Computed values

r2SCAN predicts that an O atom (bonded to 1 In and 2 Ga; 2.67 Å from the defect) at an O vacancy (charge 0; the missing O was bonded to 1 In and 2 Ga; nearest metals In at 1.5 Å, Ga at 1.8 Å, Ga at 2.5 Å, Ga at 3.0 Å and Ga at 3.6 Å) in amorphous In-Ga-O with In:Ga = 1:1 (remark: not checked against measurements; a learned potential made the glass; with the core hole its sign may differ) has an initial-state O 1s core-level shift (CLS) from the mean O binding energy in the defect-free film of 0.21 eV and an O 1s binding energy shift without final-state effects, relative to the same atom in the absence of the defect of 0.02 eV.
PBEsol predicts that Gd-substituted BaZrO3 perovskite (2 Gd replacing Ba, 1 Ba vacancy, 8-f.u. cell) (lowest arrangement found, stress-free, space group Pmm2, pseudocubic axes a ≤ b ≤ c) (remark: the same calculation in PBEsol on the r2SCAN+rVV10 structure missed its lab check) has an aa component of the electronic dielectric tensor of 4.78, an ε∞ (E ∥ b) of 4.89 and an optical dielectric constant along the c axis of 4.87.
HISS gives Si on Hf's site near the interface of Hf0.5Zr0.5O2/SiO2 on Si(001) (0.9 Å into the amorphous Hf0.5Zr0.5O2 from interface 2, the first interface of SiO2 with Hf0.5Zr0.5O2, at a site bonded to 6 O) (remark: one site in one model; shallow levels aren't counted) a charge state of lowest formation energy over the whole Si band gap of 0.00 e.
r²SCAN+rVV10 predicts that the etch step (*Si)2(*SiF)SiF → the surface without it + SiF2(g) (SiF2 leaving, with its neighbour's F; biaxially strained by -2%) on dimerized Si(100)-(2×1) with one terminal Si-F bond per dimer atom (1.14 nm² cell) (remark: for the first to leave a perfect terrace) has a zero-point energy correction to ΔE_rxn, products separated of -0.13 eV.
r²SCAN on r²SCAN+rVV10 geometries gives a C atom (in CH3; bonded to 3 H, and to Si of the surface) of reacted SiMe3(NMe2) (split into C4H12NSi (on C and Si) and CH3 (on Si)) on bare 4H-SiC(11-20) (coverage 0.93 per nm²) (remark: other products may be lower) a ground-state Bader charge of C of -0.66 e, a Q_Bader of C (final state, incl. core-hole charge) of -1.43 e and a ΔN_Bader of the adsorbate (core-hole state minus ground state, overestimates charge transfer) of 0.24.
RPBE//r²SCAN+rVV10 gives the removal of one surface atom as Ag(g) on Br-covered Ag(111) at a coverage of 6.9 Br atoms/nm², starting from the clean surface (0.86 nm² cell) (remark: not checked against measurements; a rebuilt layer, which a real surface needn't reach; an upper bound) a removal energy of the most easily removed site found, with surface species providing any ligands of 2.24 eV.
rev-vdW-DF2 predicts that HI on Al-terminated Al3Ta(110) with 6.5 I atoms per nm² preadsorbed (1.4 nm² cell) (remark: this method missed its lab check on clean surfaces; an adsorbed state may be short-lived; the layer has a lower arrangement that the search missed) has a coverage-induced change in adsorption energy from the clean surface (positive if weaker) of 0.05 eV.
PBE0-D3(BJ)/SMD//B3LYP-D4 gives the aqueous cleavage of the Si-O bond of Si(CH2NH2)(OH)2-OSiH3 (a cluster model of a low-k film or a silane's monolayer) by HF with H3O⁺ (3 further explicit waters, etchant at 1 mol/L, its parts already together, associative path) (remark: this method missed its lab check) a free energy of activation ΔG_act (25 °C, max. rise from reactants or any prior minimum) of 27.5 kJ/mol and a log10 of the pseudo-first-order Eyring rate constant per bond in s⁻¹ at 25 °C and 1 mol/L preassociated etchant of 8.0.
HSE06 gives interstitial H near the Si3N4/GaN interfaces on both polar faces (1.0 Å into the amorphous Si3N4 from interface 1, the Ga face, (0001), of GaN against Si3N4, bonded to 1 N at charge +1, bonded to 1 Si at charge -1) (remark: one site in one model; one charge is only metastable; the defect moves or rebonds away from this site; this method missed its lab check; includes rebonding) a vertical charge transition level above the GaN VBM (charge 0 → +1) of 1.55 eV, a relaxation energy after the vertical transition from charge 0 to +1 of 2.87 eV and a ΔQ (+1/0) of 3.3 amu^½ Å.
rev-vdW-DF2 predicts that the AbA AbA-stacked bilayer of WSSe (S-W-Se from the bottom) over WSSe (Se-W-S from the bottom) (at +4% biaxial strain, sites lettered from the bottom, anions in capitals) (remark: not checked against measurements; sensitive to the choice of valence shells) has a ΔE relative to AbA BcB stacking of 85.86 meV per unit cell and a spacing of the atomic planes bounding the van der Waals gap of 3.628 Å.
PBEsol gives anatase TiO2 with 1 Zn for Ti and 2 F for O in 16 formula units (lowest arrangement found, stress-free, space group P-4m2, the ideal anatase cell's axes a ≤ b) (remark: the same calculation in PBEsol on the r2SCAN+rVV10 structure missed its lab check) an aa component of the electronic dielectric tensor of 6.34, an ε∞ (E ∥ b) of 6.34 and an optical dielectric constant along the c axis of 6.03.
PBEsol predicts that BaF2 in Fm-3m (fluorite-type structure, in tension along [110], other stresses relaxed) (remark: past the first instability in r2SCAN) has a Cauchy stress at 17.5% tensile strain of 8.18 GPa, a Cauchy stress at 20% tensile strain of 8.53 GPa, a Cauchy stress at 22.5% tensile strain of 8.71 GPa, a Cauchy stress at 25% tensile strain of 8.75 GPa, a Cauchy stress at 27.5% tensile strain of 8.65 GPa and a Cauchy stress at 30% tensile strain of 8.46 GPa.